{"compound": "CrMoO6", "space_group": "Pmc21", "method": "PET-OMat-S (machine-learned potential)", "remark": "doubtful: it relaxed to a cell whose proportions differ from the given one's by over 8%", "shear modulus (Hill average) [GPa]": 8.08, "Young's modulus (Hill average) [GPa]": 19.17, "highest zone-centre vibration of the computed cell [cm⁻¹]": 1062}
{"compound": "CdHgSTe(11-20) surface", "space_group": "P3m1", "system": "4.4-Å-thick slab", "method": "PBEsol", "surface energy [J/m2]": 0.17}
{"compound": "epsilon-FeSi-type NiSi(001) surface", "system": "6.7-Å-thick slab", "method": "PBEsol", "work function [eV]": 4.69, "lab value": "NiSi (Pnma): work function = 4.7 eV"}
{"compound": "Sr2HfZrO6", "space_group": "Pmna", "method": "MACE-MPA-0 (machine-learned potential)", "energy of formation [eV/atom]": -3.48}